At the TASK level, O vacancy with added H near the amorphous Al₂O₃/amorphous InGaZnO₄ interface (depth in a-InGaZnO₄ = 2.5 Å, relative to interface 2) (remark: one site in one model; shallow levels aren't counted; the passivant doesn't stay bonded at the defect; includes a wider rearrangement of the stack; its depth differs with its charge) shows a stable charge with the Fermi level at the VBM of amorphous InGaZnO4 of 3 e and a stable charge with the Fermi level at the CBM of amorphous InGaZnO4 of 1 e. At the HISS level, an O vacancy with added 2 F near the interface of amorphous SiO2 on amorphous InGaZnO4 (0.8 Å into the amorphous InGaZnO4 from interface 1) (remark: one site in one model; shallow levels aren't counted; includes a wider rearrangement of the stack) shows a stable charge with the Fermi level at the VBM of amorphous InGaZnO4 of 2 e and a stable charge with the Fermi level at the CBM of amorphous InGaZnO4 of 0.00 e.